Calculated properties

Sc4Au2CuGa (R-3m), (11-20) surface, 11.7 Å film by DFT-r2SCAN => work function 3.81 eV
(110)-oriented tetragonal Fe1 Zn1 surface (No. 123), 10.7 Å thick film by HISS (remark: doubtful: it includes the strain energy of another functional's geometry) => surface energy 1.49 J/m2
Cu2NiO3 (Pmmn) by DFT-PBEsol (remark: not the ground state) => density of states within about 0.4 eV of the Fermi level 0.484 states/eV per atom, spin polarisation near the Fermi level 1.76 %, largest spin moment on one atom 1.378 μB
trigonal Cr1 O6 Os1 Tl1 (No. 149) by DFT-PBEsol => bulk modulus 46 GPa
Ca2RhGeSn (C2/m), (010) surface, 6.6 Å film by HSEsol => computed band gap 0.00 eV
(010)-oriented orthorhombic Co6 Fe1 Mn5 surface (No. 65), 11.9 Å thick film by HISS => work function 3.98 eV
(110)-oriented monoclinic Mo1 N4 Ta3 surface (No. 10), 5.0 Å thick film by DFT-HSE06 => density of states within about 0.2 eV of the Fermi level 0.314 states/eV per atom
(11-20)-oriented rhombohedral Ni3 Pd1 surface (No. 166), 3.9 Å thick film by DFT-PBEsol => work function 4.67 eV